First-principles data

- an extra Nb atom in hydrogenated amorphous silicon carbonitride (SiCN:H) with 39% H, mean over cells' lowest sites: r2SCAN+rVV10 on r2SCAN geometries (remark: not checked against measurements; the glass is a bond-switching model) (+2/+1) defect level above the top of the valence band 0.63 eV, (+1/0) defect level above the top of the valence band 1.40 eV
- ZrHfO4 in Pc, monoclinic, N on the O site, on the O site with 2 Hf + 2 Zr neighbours at a mean 2.19 Å, net spin 1 μB at charge +6 and 0 μB at charge +5: HSE06 hybrid DFT (remark: it has rearranged away from the named sites; one charge is never the lowest (negative U); an unsure charge correction; a lower structure may be missing; the host itself traps this carrier about as well) (+6/+5) defect level above the top of the valence band 0.07 eV, (+6/+5) defect level below the bottom of the conduction band 5.55 eV
- monoclinic HfO2, Sc on the Hf site adjacent to a Cu interstitial defect, net spin 1 μB at charge -1 and 0 μB at charge -2: DD-r2SCAN (remark: one charge is never the lowest (negative U)) (-1/-2) defect level above the top of the valence band 5.43 eV, (-1/-2) defect level below the bottom of the conduction band 1.15 eV
- AlIn3As4 in P-43m, cubic, Nb on the In site, an ordered alloy: r2SCAN+rVV10 with HSE06 band edges (remark: spin-orbit coupling matters here, and is left out; less sure for a partly filled d or f shell) (+1/0) defect level above the top of the valence band 0.60 eV, (+1/0) defect level below the bottom of the conduction band 0.43 eV
- β-Ga2O3 in C2/m, monoclinic, Ca on the Ga site adjacent to Cl on the O site, in its lowest form at each charge: HSE06 hybrid DFT (remark: its two charges lie on unlike sites or axes; not checked against measurements) (+2/+1) defect level above the top of the valence band 0.32 eV, d(ET − EV)/dp, +2/+1 level 20 meV/GPa, pressure coefficient of EC − ε(+2/+1) 26 meV/GPa
- zinc-blende AlAs in F-43m, Be on Al's site next to Be on Al's site, in its lowest form at each charge: HSEsol (remark: not checked against measurements) (0/-1) defect level above the top of the valence band 0.28 eV, d(ET − EV)/dp, 0/-1 level -49 meV/GPa, pressure coefficient of EC − ε(0/-1) 29 meV/GPa
- alpha-quartz SiO2, F on the O site adjacent to S on the O site, net spin 1 μB at charge 0 and 0 μB at charge -1, in a metastable form at charge -1: r2SCAN meta-GGA (remark: one charge is never the lowest (negative U); this method missed its lab check) (0/-1) defect level above the top of the valence band 4.88 eV, (0/-1) defect level below the bottom of the conduction band 1.73 eV
- Al3InAs4 in P-43m, cubic, Pt interstitial defect, an ordered alloy: r2SCAN with HSE06 band edges (remark: a lower state may be missing; spin-orbit coupling matters here, and is left out; less sure for a partly filled d or f shell; a charge may not be stable) (+2/+1) defect level above the top of the valence band 0.02 eV, (+2/+1) defect level below the bottom of the conduction band 2.13 eV, (0/-1) defect level above the top of the valence band 2.04 eV, (0/-1) defect level below the bottom of the conduction band 0.11 eV
- cubic BN, B self-interstitial, net spin 0 μB at charge +1 and 1 μB at charge 0, in a metastable form at charge 0: HSE06 hybrid DFT (+1/0) defect level above the top of the valence band 4.46 eV, (+1/0) defect level below the bottom of the conduction band 1.33 eV
- alpha-BeO, F on the O site adjacent to Li on the Be site, in its lowest form at each charge: DD-r2SCAN (remark: the pair may not be bound; not checked against measurements) (0/-2) defect level above the top of the valence band 10.00 eV, d(ET − EV)/dp, 0/-2 level 30 meV/GPa, pressure coefficient of EC − ε(0/-2) 21 meV/GPa
- 4H-SiC, Ga on the Si site adjacent to a vacant C site, in its lowest form at each charge: r2SCAN meta-GGA (remark: not checked against measurements) (0/-1) defect level above the top of the valence band 2.16 eV, d(ET − EV)/dp, 0/-1 level -3 meV/GPa, pressure coefficient of EC − ε(0/-1) 5 meV/GPa
- AlGaSb2 in P-4m2, tetragonal, C interstitial defect, an ordered alloy: DD-RSH-CAM (remark: a charge may not be stable; a lower state may be missing; spin-orbit coupling matters here, and is left out; this method missed its lab check) (-1/-2) defect level above the top of the valence band 0.95 eV, (-1/-2) defect level below the bottom of the conduction band 0.21 eV
- α-TeO2 in P41212, Ba on Te's site: DD-RSH-CAM (remark: the host's gap may be too wide) (0/-2) defect level above the top of the valence band 1.78 eV, (0/-2) defect level below the bottom of the conduction band 3.19 eV
- diamond cubic Si in Fd-3m, Bi on Si's site next to Bi on Si's site, net spin 0 μB at charge +2 and 1 μB at charge +1: r2SCAN meta-GGA (remark: one charge is never the lowest (negative U); the pair isn't bound at some charges; depends on the cell's size; this method missed its lab check) (+2/+1) defect level above the top of the valence band 0.47 eV, (+2/+1) defect level below the bottom of the conduction band 0.30 eV
- Zr-site Co in free-standing 1T-ZrS2 single layer: r2SCAN+rVV10 + SOC (remark: such values missed their lab check) (+2/+1) defect level above the top of the valence band -0.33 eV, (+2/+1) defect level below the bottom of the conduction band 1.82 eV, (+2/+1) transition level referenced to vacuum -7.09 eV, (+1/0) defect level above the top of the valence band -0.02 eV, (+1/0) defect level below the bottom of the conduction band 1.51 eV, (+1/0) transition level referenced to vacuum -6.78 eV
- HfSiO4 in I4_1/amd, tetragonal, La on the Hf site, net spin 1 μB at charge 0 and 0 μB at charge -1: r2SCAN meta-GGA (remark: less sure for a partly filled level; this method missed its lab check) (0/-1) defect level above the top of the valence band 0.12 eV, (0/-1) defect level below the bottom of the conduction band 5.87 eV
- added iridium atom in borosilicate glass with B:Si = 4:15, mean over cells' lowest sites: r2SCAN meta-GGA (remark: not checked against measurements; the glass is a bond-switching model; inside a band) (+3/+2) defect level above the top of the valence band -0.86 eV
- sinoite (Si2N2O), Bi on the Si site, net spin 0 μB at charge +1 and 1 μB at charge 0: DD-r2SCAN (+1/0) defect level above the top of the valence band 2.72 eV, (+1/0) defect level below the bottom of the conduction band 5.33 eV
- cristobalite-like GeSe2 in I-42d, interstitial W: r2SCAN+rVV10 with HSE06 band edges (remark: a lower state may be missing; spin-orbit coupling matters here, and is left out; less sure for a partly filled d or f shell; a charge may not be stable) (0/-1) defect level above the top of the valence band 1.69 eV, (0/-1) defect level below the bottom of the conduction band 0.69 eV, (-1/-2) defect level above the top of the valence band 1.70 eV, (-1/-2) defect level below the bottom of the conduction band 0.68 eV, (-3/-4) defect level above the top of the valence band 2.22 eV, (-3/-4) defect level below the bottom of the conduction band 0.16 eV
- diamond-cubic Ge in Fd-3m, cubic, substitutional Cu: r2SCAN with HSE06 band edges (remark: an unsure finite-size correction; spin-orbit coupling matters here, and is left out; less sure for a partly filled d or f shell; may be too deep; a charge may not be stable; only probably shallow; this method missed its lab check) (0/-1) defect level above the top of the valence band 0.13 eV, (0/-1) defect level below the bottom of the conduction band 0.63 eV; vs measured: Ge (Fd-3m): defect level above the valence band = 0.04 eV (for Cu, acceptor), defect level below the conduction band = 0.26 eV (for Cu, acceptor)
- cubic Y2O3, Co on the Y site, on the Y site with 6 O neighbours at a mean 2.28 Å, net spin 5 μB at charge +3 and 6 μB at charge +2: HISS (remark: the same atoms are lower as another defect; may be a broken-symmetry spin state; the spin is unsure; the host itself traps this carrier about as well; this method missed its lab check) (+3/+2) defect level above the top of the valence band 0.83 eV, (+3/+2) defect level below the bottom of the conduction band 5.59 eV
- Zn4SeS3 in P-43m, cubic, Zr on the Zn site, an ordered alloy: DD-RSH-CAM (remark: less sure for a partly filled d or f shell; a charge may not be stable) (0/-1) defect level above the top of the valence band 3.67 eV, (0/-1) defect level below the bottom of the conduction band 0.04 eV
- wurtzite ZnO in P6_3mc, hexagonal, Tc on the Zn site, net spin 3 μB at charge +2 and 4 μB at charge +1, in a metastable form at charge +2: HSE06 hybrid DFT (+2/+1) defect level above the top of the valence band 1.91 eV, (+2/+1) defect level below the bottom of the conduction band 0.63 eV
- zinc-blende CdTe, Ru on the Cd site, net spin 0 μB at charge +2 and 1 μB at charge +1: r2SCAN meta-GGA (remark: this method missed its lab check) (+2/+1) defect level above the top of the valence band 0.15 eV, (+2/+1) defect level below the bottom of the conduction band 1.02 eV